{"formula": "amorphous InGaZnO4 with a low mass density of 5.53 g cm⁻³", "case": "O atom (bonded to 2 Ga and 1 Zn; to 1 In, 2 Ga and 1 Zn without the defect; 3.38 Å from the defect) at interstitial H (charge -1; as H on metal; nearest metals In at 2.0 Å, In at 2.0 Å, Zn at 2.4 Å, Zn at 2.9 Å and In at 3.1 Å)", "xc": "DFT-r2SCAN", "remark": "such values missed their lab check; a learned potential made the glass; usually not the lowest form at this charge", "¹⁷O NMR quadrupolar coupling parameter C_Q [MHz]": 4.10, "η (EFG)": 0.46}